DFT results

| formula | space group | functional | remark | E$_{ads}$(Cl) from HSE06+D4 [eV] | E$_{ads}$(Cl) − E$_{ads}$(OH) (HSE06+D4) [eV] |
|---|---|---|---|---|---|
| Mg$_{12}$Zn$_7$Al$_2$ (001) | Cmmm | the study of adsorption in HSE06+D4 (starting from r2SCAN's structures) | on one of two sides that nearly tie | -1.80 | -0.41 |